FePd5 (P-62m)
functional: r2SCAN with spin–orbit coupling
magnetocrystalline anisotropy coefficient: -0.89 MJ/m³
MCA energy: -0.49 meV per magnetic atom